r2SCAN+rVV10 run on Al3Zn2Sb3Te2 [C2] finished: bulk modulus K = 53 GPa
r²SCAN run on Cd2SiO4 [Fd-3m] finished: bulk modulus K = 176 GPa; vs experiment: Cd2SiO4 (thenardite structure, Fddd): bulk modulus 119.5 GPa (high-pressure structure refinement)